DFT results

Ag2GaAlTe4 (space group No. 121), temperature: 600, bands: hse06, carriers: electrons, doping: 19 by strained cells' stresses (r2SCAN+rVV10) -> P-wave modulus (AMSET input) 71 GPa
BaCu14O8 (space group No. 22) by r2SCAN+U -> calculated bandgap energy 1.11 eV
Y2CrN3 (space group No. 71) by DFT-PBEsol -> heat of formation -1.38 eV per atom
NaLi7Mg4Cd4Bi8 (space group No. 8) by Meep, on r2SCAN+rVV10 with the gap of HSE06 -> ER of the wire-grid polarizer (WGP) at 365 nm 52.3 dB, transmission of the wire grid at 365 nm 59 %
GaMoO2 (space group No. 13) by r2SCAN, with independent particles -> extinction coefficient κ of the film at a wavelength of 193 nm 0.97, Re(ñ) of the film at 193 nm 2.27, absorber thickness for OD = 3 at λ = 193 nm 107 nm
Rh2Ir (space group No. 166) by DFT-PBEsol -> atomic volume 13.7 Å³ per atom
Ba4BiNSe(103) surface (space group No. 107) by DFT (r2SCAN) (remark: may be polar) -> γ_surf 0.55 J/m²
ScAlO3(01-15) surface (space group No. 160) by DFT (r2SCAN) -> γ_surf 1.19 J/m²
Ag4Cl (space group No. 63) by rev-vdW-DF2 -> total magnetic moment per atom 0.00 μB/atom
KBeP (space group No. 129), temperature: 300 by Boltzmann equation in PET-MAD, on a structure that the potential relaxed and DFT didn't -> MLIP-BTE fraction of phonon thermal conductivity arising from intermode tunneling at 300 K 1.00 %, four-phonon scattering fraction for heat-carrying phonons at 300 K (BTE, MLIP) 7.0 %, cutoff MFP giving half of the total lattice thermal conductivity at 300 K by the BTE with a machine-learned force field 30.0 nm, lattice thermal conductivity along the a axis at 300 K from the Boltzmann transport equation with a machine learning interatomic potential 12.16 W/mK, κph,b (300 K, MLIP + BTE) 12.16 W/mK, phonon thermal conductivity along the c axis at 300 K from the BTE with an ML potential 4.06 W/mK
SrIn2As2 (space group No. 194) by r2SCAN+rVV10 -> bulk modulus 53 GPa
Mg2BeN2 (space group No. 166), temperature: 300, grain: 20 by Boltzmann equation in PET-MAD, on a structure that the potential relaxed and DFT didn't -> MLIP-BTE fraction of phonon thermal conductivity arising from intermode tunneling at 300 K 0.40 %, four-phonon scattering fraction for heat-carrying phonons at 300 K (BTE, MLIP) 3.9 %, cutoff MFP giving half of the total lattice thermal conductivity at 300 K by the BTE with a machine-learned force field 67.1 nm, lattice thermal conductivity along the a axis at 300 K from the Boltzmann transport equation with a machine learning interatomic potential 42.98 W/mK, κph,b (300 K, MLIP + BTE) 42.98 W/mK, phonon thermal conductivity along the c axis at 300 K from the BTE with an ML potential 43.40 W/mK
HfNb4Mo (space group No. 164) by DFT (r2SCAN) -> modulus of rigidity 33 GPa, elastic modulus (E) 94 GPa
Sr2LaSi5 (space group Cmcm) by r2SCAN+rVV10 -> width of the photon-energy interval showing hyperbolic behaviour 0.00 eV, metric chroma (C*) 17, lightness L* 65, CIELAB a* 17, CIE 1976 colour parameter b* -4, plasma energy (minimum over polarisation directions) 2.16 eV
Be3P2Se2(100) surface (space group No. 141) by r2SCAN+rVV10 -> γ_surf 0.97 J/m²
Ga4GeSb2Se (space group I-42m) by r2SCAN+rVV10 -> largest eigenvalue of κ_lat (r2SCAN, phonon BTE, T = 300 K) 10.28 W/mK